First-principles data

## Ta5MoMn2Ga4C4 (P3m1), middle pair
PBEsol+DMFT results
max. long-lived d moment (PM state): 0.900 Bohr magnetons
max. d-shell μ_inst: 2.082 Bohr magnetons

## tetragonal Fe6Ni2PdPt3 (P4/mmm, no. 123), cobalt on the iron site (site 1 of 3), x_Co = 16.7%
PBEsol+DMFT results
max. long-lived d moment (PM state): 2.615 Bohr magnetons
max. d-shell μ_inst: 2.829 Bohr magnetons

## orthorhombic N4TiVZr (Cmc21, no. 36)
PBEsol+DMFT results
max. long-lived d moment (PM state): 0.188 Bohr magnetons
max. d-shell μ_inst: 1.613 Bohr magnetons
effective mass enhancement: 1.220

## rhombohedral HSe2V (R3m, no. 160), nanosheet, 1-layer-thick film
PBEsol+DMFT results
max. long-lived d moment (PM state): 0.000 Bohr magnetons
max. d-shell μ_inst: 1.760 Bohr magnetons

## Ni2GeO4 (Fd-3m), Li substituting for Ge, 1 in 4
PBEsol+DMFT results
max. long-lived d moment (PM state): 1.836 Bohr magnetons
max. d-shell μ_inst: 1.886 Bohr magnetons

## Al6C3N2 (R-3m), V substituting for Al (next to 1 N), 1 in 24
PBEsol+DMFT results
max. long-lived d moment (PM state): 2.247 Bohr magnetons
max. d-shell μ_inst: 2.576 Bohr magnetons

## monoclinic PdS6Ta2 (C2/m, no. 12), carbon on the sulfur site (site 3 of 3), 1 out of 18
PBEsol+DMFT results
max. long-lived d moment (PM state): 0.039 Bohr magnetons
max. d-shell μ_inst: 0.857 Bohr magnetons

## Ga2Mn2Si, film, in (0001) orientation,, thickness t ≈ 10 Å (ordered-cell indices), Pb substitution at the outermost Ga sites
PBEsol+DMFT results
max. long-lived d moment (PM state): 1.996 Bohr magnetons
max. d-shell μ_inst: 2.662 Bohr magnetons

## blue gold (AuIn2), titanium on the indium site, x_Ti = 25%
PBEsol+DMFT results
max. long-lived d moment (PM state): 0.367 Bohr magnetons
max. d-shell μ_inst: 1.701 Bohr magnetons

## trigonal Bi2Hf3P2Ti (P3m1, no. 156), oxygen on the phosphorus site (next to 3 Hf and 3 Ti), x_O = 25%
PBEsol+DMFT results
max. long-lived d moment (PM state): 0.368 Bohr magnetons
max. d-shell μ_inst: 1.656 Bohr magnetons

## Cr2As (P4/nmm)
PBEsol+DMFT results
max. long-lived d moment (PM state): 1.224 Bohr magnetons
max. d-shell μ_inst: 2.377 Bohr magnetons
effective mass enhancement: 2.228

## tetragonal Fe6GaSi (P4/mmm, no. 123), osmium on the iron site (site 2 of 3), x_Os = 16.7%
PBEsol+DMFT results
max. long-lived d moment (PM state): 2.210 Bohr magnetons
max. d-shell μ_inst: 2.531 Bohr magnetons

## cubic manganese aluminum (MnAl) (Pm-3m, no. 221), platinum on the manganese site, x_Pt = 6.25%
PBEsol+DMFT results
max. long-lived d moment (PM state): 2.748 Bohr magnetons
max. d-shell μ_inst: 3.078 Bohr magnetons

## CoTeI (P21/m), sheet, 1 layer
PBEsol+DMFT results
max. long-lived d moment (PM state): 0.023 Bohr magnetons
max. d-shell μ_inst: 1.340 Bohr magnetons

## rhombohedral BaCoLa2O12SrTe2 (R3, no. 146)
PBEsol+DMFT results
max. long-lived d moment (PM state): 2.857 Bohr magnetons
max. d-shell μ_inst: 2.886 Bohr magnetons

## rhombohedral LaMn4Se8 (R-3m, no. 166)
PBEsol+DMFT results
max. long-lived d moment (PM state): 3.140 Bohr magnetons
max. d-shell μ_inst: 3.394 Bohr magnetons

## cubic IrNiSi (F-43m, no. 216)
PBEsol+DMFT results
max. long-lived d moment (PM state): 0.059 Bohr magnetons
max. d-shell μ_inst: 0.988 Bohr magnetons
effective mass enhancement: 1.157

## orthorhombic B2Co5Ni (Pmn21, no. 31)
PBEsol+DMFT results
max. long-lived d moment (PM state): 0.516 Bohr magnetons
max. d-shell μ_inst: 1.513 Bohr magnetons

## orthorhombic Ca3Cu2O5 (Immm, no. 71)
PBEsol+DMFT results
max. long-lived d moment (PM state): 0.508 Bohr magnetons
max. d-shell μ_inst: 0.857 Bohr magnetons
effective mass enhancement: 4.799

## tetragonal AuPt6Rh (P4/mmm, no. 123), mercury on the gold site, 1 out of 4
PBEsol+DMFT results
max. long-lived d moment (PM state): 0.433 Bohr magnetons
max. d-shell μ_inst: 1.324 Bohr magnetons

## tetragonal NbPt2 (I4/mmm, no. 139), (110) face, t_film = 7.2 Å
PBEsol+DMFT results
max. long-lived d moment (PM state): 0.163 Bohr magnetons
max. d-shell μ_inst: 1.732 Bohr magnetons
effective mass enhancement: 1.094

## tetragonal F2MnSr2Te2 (P-4m2, no. 115), bismuth on the manganese site, 1 out of 4
PBEsol+DMFT results
max. long-lived d moment (PM state): 4.831 Bohr magnetons
max. d-shell μ_inst: 4.849 Bohr magnetons

## tetragonal CoTi (P4/mmm, no. 123)
PBEsol+DMFT results
max. long-lived d moment (PM state): 0.501 Bohr magnetons
max. d-shell μ_inst: 1.627 Bohr magnetons
effective mass enhancement: 1.704

## rhombohedral CoFe6Ge (R-3m, no. 166)
PBEsol+DMFT results
max. long-lived d moment (PM state): 2.231 Bohr magnetons
max. d-shell μ_inst: 2.555 Bohr magnetons

## B2 RuAl (Pm-3m)
PBEsol+DMFT results
max. long-lived d moment (PM state): 0.124 Bohr magnetons
max. d-shell μ_inst: 1.410 Bohr magnetons

## trigonal BaCoO2 (P3121, no. 152), (10-10) face, t_film = 6.6 Å
PBEsol+DMFT results
max. long-lived d moment (PM state): 2.842 Bohr magnetons
max. d-shell μ_inst: 2.873 Bohr magnetons

## W2CoPt (I4/mmm), (100) surface, 3.8 Å film
PBEsol+DMFT results
max. long-lived d moment (PM state): 0.441 Bohr magnetons
max. d-shell μ_inst: 1.529 Bohr magnetons
effective mass enhancement: 1.306

## orthorhombic GeNiZr (Pnma, no. 62)
PBEsol+DMFT results
max. long-lived d moment (PM state): 0.035 Bohr magnetons
max. d-shell μ_inst: 1.014 Bohr magnetons
effective mass enhancement: 1.171

## tetragonal CuNiPd (I4mm, no. 107)
PBEsol+DMFT results
max. long-lived d moment (PM state): 0.516 Bohr magnetons
max. d-shell μ_inst: 1.026 Bohr magnetons

## rhombohedral Al2Co3Ga2 (R-3m, no. 166)
PBEsol+DMFT results
max. long-lived d moment (PM state): 0.207 Bohr magnetons
max. d-shell μ_inst: 1.340 Bohr magnetons
effective mass enhancement: 1.390

## orthorhombic AlGaMnNi5 (Fmm2, no. 42)
PBEsol+DMFT results
max. long-lived d moment (PM state): 3.528 Bohr magnetons
max. d-shell μ_inst: 3.689 Bohr magnetons

## cubic CuGaHf2 (Fm-3m, no. 225), cobalt on the copper site, x_Co = 25%
PBEsol+DMFT results
remark: doubtful: the cells may differ in a second way, such as a distortion that only some of them made, so their differences needn't come from the stated change
max. long-lived d moment (PM state): 0.305 Bohr magnetons
max. d-shell μ_inst: 1.462 Bohr magnetons